Formula; System; Functional; Remark; Change in transition-state energy from the clean surface, with both energies relative to the gas [eV]
the reaction Ru(Me-amd)2(CO)2* → Ru(CH3NC(CH3)NCH2)(Me-amd)(CO)2* + H* on Ru(10-15) precovered with 5.9 Si per nm²; 1.69 nm² cell, Me-amd: N,N'-dimethylacetamidinate; RPBE//rev-vdW-DF2; it binds differently on the clean surface; 2.03